Crystal & Symmetry & Functional & Remark & DOS within ~0.2 eV of EF [states/eV per atom] & Spin polarization around the Fermi energy [%] & Largest on-site spin moment [μ_B] \\
\hline
MgMn2Ir & Ama2 & PBE & not the ground state & 0.983 & -18.01 & 3.480 \\